Simulation summary

| Crystal | System | Method | Remark | Result |
|---|---|---|---|---|
| adsorbate-free Ge(100) with buckled Ge-Ge dimers in a p(2×2) arrangement | As atom (in AsH2; bonded to 2 H, and to Ge of the surface) of reacted AsH3 (split into AsH2 (on Ge) and H (on Ge)), coverage = 0.78/nm2 | r2SCAN ΔSCF on r2SCAN+rVV10 geometries | not checked against measurements; other products may be lower | ΔE_B(As 3d5/2) relative to As bound to 3 H in AsH₃(g) -2.86 eV; As 3d5/2 XPS shift due to initial-state effects, relative to As with 3 bonded H neighbors in AsH₃ vapor 0.00 eV; final-state contribution to the As 3d5/2 core-level shift relative to As bonded to 3 H in gas-phase AsH₃ -2.86 eV |
| clean InAs(110) | surface As atom (bonded to 3 In; level with the surface's top heavy atom; one of 6 alike) | HSE06 ΔSCF on r2SCAN+rVV10 geometries | - | As 3d5/2 binding energy shift relative to the substrate peak -0.14 eV |
| gaseous triethoxyarsine (As(OEt)3) | As atom (bonded to 3 O), isolated molecule | HSE06 ΔSCF on r2SCAN+rVV10 geometries | its lab check passed, but lacked some of these elements | ΔE_B(As 3d5/2) relative to As bound to 3 H in AsH₃(g) 0.69 eV |
| bare GaAs(110) | surface As atom (bonded to 3 Ga, and to Hf of the adsorbate; 0.3 Å below the adsorbate-free surface's top heavy atom; one of 2 alike) beside the adsorbed product of the step Hf(NMe2)4 → Hf(NMe2)3* + NMe2*, coverage 0.74 per nm² | HSE06 ΔSCF on r2SCAN+rVV10 geometries | its lab check passed, but had no case like this; the product may have lower forms | As 3d5/2 binding energy shift relative to the substrate peak -0.01 eV |
| pristine Rh(111) | As atom (bonded to 3 H, and to Rh of the surface) of intact adsorbed AsH3, coverage = 1.01/nm2 | RPBE ΔSCF on r2SCAN+rVV10 geometries | not checked against measurements; at best metastable, as a reacted form is lower | As 3d5/2 BE shift from As with 3 bonded H neighbors in AsH₃ vapor (WF of the adsorbate-free surface added) -1.47 eV |
| pristine Ru(0001) | As atom (bonded to 3 H, and to Ru of the surface) of intact adsorbed AsH3, coverage = 0.99/nm2 | RPBE ΔSCF on r2SCAN+rVV10 geometries | not checked against measurements; at best metastable, as a reacted form is lower | As 3d5/2 BE shift from As with 3 bonded H neighbors in AsH₃ vapor (WF of the adsorbate-free surface added) -1.62 eV |
| amorphous HfO₂ with 6.7 OH groups/nm² | As atom (bonded to 3 H, and to Hf of the surface) of intact adsorbed AsH3, coverage = 0.84/nm2 | r2SCAN ΔSCF on r2SCAN+rVV10 geometries | not checked against measurements; one small patch, and a learned potential made the glass | ΔE_B(As 3d5/2) relative to As bound to 3 H in AsH₃(g) -1.16 eV; As 3d5/2 XPS shift due to initial-state effects, relative to As with 3 bonded H neighbors in AsH₃ vapor 0.42 eV; final-state contribution to the As 3d5/2 core-level shift relative to As bonded to 3 H in gas-phase AsH₃ -1.58 eV |
| gaseous triethylarsine (AsEt3) | As atom (bonded to 3 C), molecule in vacuo | HSE06 ΔSCF on r2SCAN+rVV10 geometries | its lab check passed, but lacked some of these elements | ΔE_B(As 3d5/2) relative to As bound to 3 H in AsH₃(g) -1.67 eV |
| gaseous trimethylarsine (AsMe3) | As atom (bonded to 3 C), molecule in vacuo | RPBE ΔSCF on r2SCAN+rVV10 geometries | its lab check passed, but lacked some of these elements | ΔE_B(As 3d5/2) relative to As bound to 3 H in AsH₃(g) -1.24 eV |
| pristine Cu(111) | As atom (bonded to 3 Cu of the surface) of reacted AsCl3 (split into As (on Cu) and 3 × Cl (on Cu)), coverage = 1.14/nm2 | r2SCAN ΔSCF on r2SCAN+rVV10 geometries | not checked against measurements; other products may be lower | As 3d5/2 BE shift from As with 3 bonded Cl neighbors in AsCl₃ vapor (WF of the adsorbate-free surface added) -6.69 eV; initial-state (IS) shift of the As 3d5/2 core-electron binding energy from that of As attached to 3 Cl in gaseous AsCl₃, corrected by adding the adsorbate-free surface's work function -2.83 eV; As 3d5/2 binding-energy shift due to final-state effects, relative to arsenic bonded to 3 chlorine atoms in gaseous AsCl₃, after adding the work function of the surface without adsorbates -3.86 eV |
| pristine Ir(111) | As atom (bonded to 3 Ir of the surface) of reacted AsH3 (split into As (on Ir) and 3 × H (on Ir)), coverage = 0.98/nm2 | PBEsol ΔSCF on r2SCAN+rVV10 geometries | not checked against measurements; other products may be lower | As 3d5/2 BE shift from As with 3 bonded H neighbors in AsH₃ vapor (WF of the adsorbate-free surface added) -2.46 eV |
| bare (010) surface of NiSi (space group Pnma, b < a and b < c) | As atom (bonded to 3 H, and to Ni of the surface) of intact adsorbed AsH3, coverage = 0.89/nm2 | r2SCAN ΔSCF on r2SCAN+rVV10 geometries | not checked against measurements; the thin slab distorts; the surface is metastable, as it has a lower form; at best metastable, as a reacted form is lower | As 3d5/2 BE shift from As with 3 bonded H neighbors in AsH₃ vapor (WF of the adsorbate-free surface added) -1.57 eV; initial-state (IS) shift of the As 3d5/2 core-electron binding energy from that of As attached to 3 H in gaseous AsH₃, corrected by adding the adsorbate-free surface's work function 1.47 eV; As 3d5/2 binding-energy shift due to final-state effects, relative to arsenic bonded to 3 hydrogen atoms in gaseous AsH₃, after adding the work function of the surface without adsorbates -3.04 eV |